Calculated properties

HSE06 gives YSc4GaN6 (P4mm) a computed minimum vertical band gap of 1.002 eV.
vdW-DF-C09 gives tetragonal VO$_{2}$ (vanadium oxide) (I4$_{1}$/amd) a total magnetic moment per atom of 0.33 μB per atom.
r²SCAN gives tetragonal VSiO$_{4}$ (I4$_{1}$md) a V/N of 8.8 Å^3/atom.
PBEsol gives monoclinic InBAlN$_{3}$ (P2$_{1}$) (-2.4% axial strain in the [010] direction) a ΔE vs. the undeformed cell of 5.589 meV/atom and a uniaxial normal stress (compression negative) of -7.269 GPa.